Computed values

Crystal	Space group	System	Method	Remark	net magnetization [μB/atom]
Co2PtCu	P4mm	on the lattice of Co2NiCu	HSE06	-	0.99
Ni7Pt	Cmmm, orthorhombic	+2.4% equibiaxial strain in (001)	TM	-	0.64
CrCs3O8	I-42m, tetragonal	-	vdW-DF2	-	0.08
PbCuF6	P-3, trigonal	-	N12	doubtful	0.05
Ga2Co4Y2La	C2/m, monoclinic	+1.5% uniaxial deformation along [001]	GAM	-	0.47
Pt2Ti2VS10	P-3m1, trigonal	-	LDA	-	0.07
C10H24Cu2N4O8	P-1, triclinic	at 8 GPa	HSE12s	not the ground state	0.04
CoNiMo2	P4/mmm, tetragonal	constrained to the Mo2RhCo lattice	v2-sregTM	-	0.19